(111)-oriented bcc W surface, 7.4 Å film by DFT-PBE -> DOS within ~0.2 eV of E_F 0.908 states/eV per atom
trigonal Fe1 I2 (space group P-3m1), atomically thin sheet, 2 layers by DFT-PBEsol -> DOS within ~0.2 eV of E_F 1.448 states/eV per atom, spin polarization near E_F -100 %, largest local magnetic moment (spin contribution) 3.279 μB
(10-11)-oriented rhombohedral Ir1 Pd1 surface (space group R-3m), 4.7 Å film by RPBE -> DOS within ~0.2 eV of E_F 1.363 states/eV per atom
(001)-oriented rocksalt YAs surface, 11.5 Å film by DFT (r2SCAN) -> DOS within ~0.2 eV of E_F 0.048 states/eV per atom
2H-NbS2 (space group P6_3/mmc), atomically thin sheet, 1 layer by rev-vdW-DF2 -> DOS within ~0.2 eV of E_F 0.863 states/eV per atom
TaSn2S3Se3 (space group Cm) by optB86b-vdW -> DOS within ~0.2 eV of E_F 0.220 states/eV per atom
O2 Ti1, thin (110)-oriented layer, about 13 Å thick, with Se for the outermost O by DFT (LDA) (remark: doubtful) -> DOS within ~0.2 eV of E_F 0.238 states/eV per atom
(010)-oriented orthorhombic Co1 Ge2 Ni1 surface (space group Pmc2_1), 6.0 Å film by DFT (LDA) -> DOS within ~0.2 eV of E_F 0.415 states/eV per atom
fcc Cu by BLYP -> DOS within ~0.2 eV of E_F 0.286 states/eV per atom, average v_F 11.41 10⁵ m/s
(110)-oriented cubic ordered Ba0.75Sr0.25 surface (space group Fm-3m), 6.8 Å film by rSCAN -> DOS within ~0.2 eV of E_F 1.435 states/eV per atom
Mn1 P1, thin (100)-oriented layer, about 8 Å thick, with Te for the outermost P by LDA (VWN) -> DOS within ~0.2 eV of E_F 0.802 states/eV per atom, spin polarization near E_F -37.34 %, largest local magnetic moment (spin contribution) 2.664 μB
hcp Co (space group P6_3/mmc) by LDA (VWN) -> DOS within ~0.2 eV of E_F 0.867 states/eV per atom, average v_F 3.699 10⁵ m/s, spin polarization near E_F -55.70 %, largest local magnetic moment (spin contribution) 1.586 μB [experiment: ordered moment 1.72 μB (for Co, 0 K, neutron diffraction)]
(001)-oriented tetragonal Au2 Nb3 surface (space group I4/mmm), 22.7 Å film by DFT (LDA) -> DOS within ~0.2 eV of E_F 0.775 states/eV per atom
(10-11)-oriented Bi-I surface, 7.4 Å film by DFT-PBEsol -> DOS within ~0.2 eV of E_F 0.151 states/eV per atom
Al1 Sc3, thin (111)-oriented layer, about 10 Å thick, with Ni for the outermost Sc by DFT-PBEsol -> DOS within ~0.2 eV of E_F 0.820 states/eV per atom
tetragonal Bi1 Se1 Th1 (space group P4/nmm) by DFT (r2SCAN) -> DOS within ~0.2 eV of E_F 0.418 states/eV per atom
(110)-oriented CsCl-type RuSi surface, 6.2 Å film by DFT-PBE -> DOS within ~0.2 eV of E_F 0.545 states/eV per atom
(110)-oriented tetragonal C1 N1 Ti1 V1 surface (space group P4/mmm), 10.4 Å film by DFT-PBEsol -> DOS within ~0.2 eV of E_F 0.565 states/eV per atom
monoclinic Co1 Mo1 S2 Se2 (space group Cm), atomically thin sheet, 2 layers by DFT (LDA) -> DOS within ~0.2 eV of E_F 0.706 states/eV per atom
FeB-type TiSi (space group Pnma), (001) surface, 7.4 Å film by rev-vdW-DF2 -> DOS within ~0.2 eV of E_F 1.038 states/eV per atom
rock-salt NbC (space group Fm-3m), (001) surface, 6.7 Å film by DFT-PBE -> DOS within ~0.2 eV of E_F 0.406 states/eV per atom
RhCo, (100) film, about 8 Å thick ({0001} on the underlying hexagonal axes), with Ni for the outermost Co by DFT (r2SCAN) -> DOS within ~0.2 eV of E_F 0.868 states/eV per atom, spin polarization near E_F -39.06 %, largest local magnetic moment (spin contribution) 2.191 μB
Si3C2Ge (space group Imm2), (100) surface, 4.9 Å film by DFT (LDA) -> DOS within ~0.2 eV of E_F 0.530 states/eV per atom
(110)-oriented orthorhombic ordered TaGa0.5Al0.5 surface (space group Pmmm), 11.6 Å film by DFT (r2SCAN) -> DOS within ~0.2 eV of E_F 0.475 states/eV per atom
RuWN2 (space group P3m1), (11-20) surface, 7.1 Å film by DFT-PBE -> DOS within ~0.2 eV of E_F 0.562 states/eV per atom
tetragonal N5 Sc4 Y1 (space group I4/mmm) by PW91 -> DOS within ~0.2 eV of E_F 0.024 states/eV per atom
(10-10)-oriented trigonal Mo1 N2 Ta1 surface (space group P-3m1), 9.9 Å film by DFT-PBEsol -> DOS within ~0.2 eV of E_F 0.406 states/eV per atom
(101)-oriented tetragonal Co1 Ni1 Si4 surface (space group P4/mmm), 9.2 Å film by DFT-PBE -> DOS within ~0.2 eV of E_F 0.226 states/eV per atom
monoclinic Al2 Co1 Ni1 (space group P2_1) by vdW-DF-cx -> DOS within ~0.2 eV of E_F 0.758 states/eV per atom
(001)-oriented C49 HfGe2 surface, 5.6 Å film by DFT (LDA) -> DOS within ~0.2 eV of E_F 0.497 states/eV per atom
Co2 Rh1, thin (001)-oriented layer, about 12 Å thick ({110} on the underlying cubic axes), with Fe for the outermost Co by WC -> DOS within ~0.2 eV of E_F 1.585 states/eV per atom, spin polarization near E_F -36.15 %, largest local magnetic moment (spin contribution) 2.878 μB
orthorhombic V1 W1 (space group Cmmm) by DFT-PBEsol -> DOS within ~0.2 eV of E_F 0.868 states/eV per atom, average v_F 5.021 10⁵ m/s